Simulation summary

[HSE06-D3(BJ)//r2SCAN+rVV10] α-cristobalite SiO2(101) with 4.9 single silanols per nm², reaction O-SiH3* + AcOH → O-SiH2(OAc)* + H2 (co-reactant's ligand exchange; following O-H* + SiH3(NiPr2) → O-SiH3* + HNiPr2; the grafted Si is bonded to one O of the surface), 1.63 nm² cell: vacuum-aligned lowest empty level of the slab after reaction and purge of any gaseous product = -1.48 eV